We ran DD-PBE0 on HSE06 geometries on interstitial Fe in 4H-SiC (P63mc) (4H polytype, charge +1, spin 3/2, about C3v symmetry, nucleus: C with 4 Si at 1.86 to 2.01 Å and 1 Fe at 2.09 Å, 2.09 Å from the atom with the most spin, mean of 3 alike) and found that its ¹³C isotropic hyperfine parameter a_iso is 4.68 MHz, its dipolar ¹³C hyperfine coupling constant T (A∥ = a_iso + 2T) is 1.40 MHz and its Voronoi spin population of the atom is 0.044 electrons.
We ran HSE06 on N on C's site next to interstitial H in C (Fd-3m) (charge +1, spin 1/2, about C3v symmetry, nucleus: C with 4 C at 1.51 to 1.55 Å, 4.3 Å from the atom with the most spin, mean of 3 alike) and found that its ¹³C isotropic hyperfine parameter a_iso is 5.29 MHz, its dipolar ¹³C hyperfine coupling constant T (A∥ = a_iso + 2T) is 0.84 MHz, its Voronoi spin population of the atom is 0.005 electrons, its N_s↑ − N_s↓ in the atom's PAW sphere is 0.001 electrons and its net p-electron spin within the atom's projector augmented-wave sphere is 0.002 electrons.
We ran r²SCAN on HSE06 geometries on a carbon-for-oxygen substitution neighboring a germanium-for-silicon substitution in alpha-quartz silicon(IV) oxide (P3221) (charge -1, spin 1/2, about C1 symmetry, nucleus: C with 1 Si at 1.76 Å and 1 Ge at 1.82 Å, part of the defect and with the most spin) (remark: in a test radical the isotropic part was over 25% off the all-electron value) and found that its ¹³C isotropic hyperfine parameter a_iso is 122 MHz and its dipolar ¹³C hyperfine coupling constant T (A∥ = a_iso + 2T) is 67.5 MHz.
When a substitutional germanium impurity neighboring the carbon interstitial in diamond cubic elemental silicon (charge -1, spin 1/2, about Cs symmetry, nucleus: C with 3 Si at 1.76 to 1.80 Å, part of the defect, 1.76 Å from the atom with the most spin) is calculated with PBEsol on HSE06 geometries (remark: rough, as it's sensitive to the k-mesh), the ¹³C isotropic hyperfine parameter a_iso is 3.01 MHz and the dipolar ¹³C hyperfine coupling constant T (A∥ = a_iso + 2T) is 1.12 MHz.